DFT results

PBEsol gives Mo3P in I-42m an enthalpy of formation of -0.42 eV/atom.
vdW-DF2 predicts that HfTiSSe3 in P3m1 (remark: doubtful: it includes the strain energy of another functional's geometry) has an enthalpy of formation of -1.34 eV/atom.
LDA predicts that Mg3PAs in Pmm2 (remark: doubtful: it includes the strain energy of another functional's geometry) has an enthalpy of formation of -0.58 eV/atom.
AM05 predicts that CuZnSe2 in Pmc2_1 (remark: doubtful: it includes the strain energy of another functional's geometry) has an enthalpy of formation of -0.32 eV/atom.